{"compound": "Al5P4As", "space_group": "I-4", "method": "PBE", "remark": "doubtful", "CBM effective mass [m_e]": 0.33}
{"compound": "Cd3HgSTe2Se", "space_group": "Cm", "method": "r2SCAN", "CBM effective mass [m_e]": 0.06}
{"compound": "boron nitride", "space_group": "P-6m2", "method": "non-SCC DFTB+LJ (tight binding)", "remark": "doubtful", "CBM effective mass [m_e]": 0.82}
{"compound": "Lu2TaNbO8", "space_group": "P2", "method": "PBE", "CBM effective mass [m_e]": 4.16}
{"compound": "Zn4Mg2S3Te3", "space_group": "Cm", "method": "r2SCAN", "CBM effective mass [m_e]": 0.22}
{"compound": "Al3Tl3Se5Te", "space_group": "Cm", "method": "r²SCAN+D3(BJ)", "CBM effective mass [m_e]": 0.16}
{"compound": "LiO4I", "space_group": "I41/a", "system": "nanosheet, layer number N = 1", "method": "PBEsol+D3", "CBM effective mass [m_e]": 1.12}
{"compound": "CuIrRb4C4", "space_group": "P-3m1", "method": "PBEsol", "CBM effective mass [m_e]": 0.31}
{"compound": "AgLa3GeS7", "space_group": "P63", "method": "SCAN", "CBM effective mass [m_e]": 0.98}
{"compound": "Ba2PbZn3O6", "space_group": "C2", "method": "PBEsol", "CBM effective mass [m_e]": 0.61}
{"compound": "BiNaSO", "space_group": "I41md", "method": "PBE", "CBM effective mass [m_e]": 0.39}
{"compound": "SnGeSi4O12", "space_group": "C2", "method": "WC", "CBM effective mass [m_e]": 0.49}
{"compound": "BiSbSe2Te", "space_group": "R-3m", "method": "PBEsol+D3", "CBM effective mass [m_e]": 0.11}
{"compound": "AlGaZn3N4", "space_group": "Cc", "method": "LDA", "CBM effective mass [m_e]": 0.24}
{"compound": "In2Ga3As2N3", "space_group": "C2", "method": "r2SCAN", "CBM effective mass [m_e]": 0.04}
{"compound": "Cs4Li2InGaCl12", "space_group": "I4/mmm", "method": "PBE", "CBM effective mass [m_e]": 0.65}